Calculated properties

Q: What does a mean-field microkinetic model on r2SCAN+rVV10//rev-vdW-DF2 (worse than guessing on published processes) give for thermal ALD of Mo on Mo(110) from MoCp2Cl2, then O2, then CH3OH (doses: 10 Pa for 2 s then 100 Pa for 10 s then 100 Pa for 10 s, with 5 s purges) (remark: this model missed its lab check; the precursor already loosens a ligand as it lands; the model has no sink for the precursor's carbon, so any that stays limits growth; saturation is unsure, as dense layers rebuild the surface; no growth of Mo, with solid C favoured; that may be false, as this functional puts deposition too far uphill)?
A: The net areal density of Mo atoms added per cycle at 100 °C is 0.00 atoms/nm², the net areal density of Mo atoms added per cycle at 200 °C is 0.00 atoms/nm² and the net areal density of Mo atoms added per cycle at 300 °C is 0.00 atoms/nm².

Task: estimate the result of a mean-field microkinetic model on r2SCAN+rVV10//rev-vdW-DF2 (worse than guessing on published processes) for MoSi2 deposited by thermal ALD (MoCl5 pulse, then SiH3CH3 pulse) on Mo/Si-terminated tetragonal MoSi2(110) (doses: 10 Pa for 2 s then 100 Pa for 10 s, with 5 s purges) (remark: this model missed its lab check; some by-products' volatility is assumed; saturation is unsure, as dense layers rebuild the surface; no growth of MoSi2, with solid C favoured; that may be false, as this functional puts deposition too far uphill; the amount may depend on the film's assumed reach).
Answer: net areal density of Mo atoms added per cycle at 300 °C 0.00 atoms/nm², net areal density of Si atoms added per cycle at 300 °C 0.00 atoms/nm², net areal density of Mo atoms added per cycle at 400 °C 0.00 atoms/nm² and net areal density of Si atoms added per cycle at 400 °C 0.00 atoms/nm²

Q: What does a mean-field microkinetic model on r2SCAN+rVV10//rev-vdW-DF2 (worse than guessing on published processes) give for thermal atomic layer deposition of Mo5Si3 from Mo(CO)6 followed by SiH3Cl on the Si-terminated Mo5Si3(110) surface (doses: 10 Pa for 2 s then 100 Pa for 10 s, with 5 s purges) (remark: this model missed its lab check; growth from the precursor alone may be false; the model has no sink for the precursor's carbon, so any that stays limits growth; some by-products' volatility is assumed; no growth of Mo5Si3, with solid C favoured; that may be false, as this functional puts deposition too far uphill)?
A: The net areal density of Mo atoms added per cycle at 100 °C is 0.00 atoms/nm², the net areal density of Si atoms added per cycle at 100 °C is 0.00 atoms/nm², the net areal density of Mo atoms added per cycle at 200 °C is 0.00 atoms/nm² and the net areal density of Si atoms added per cycle at 200 °C is 0.00 atoms/nm².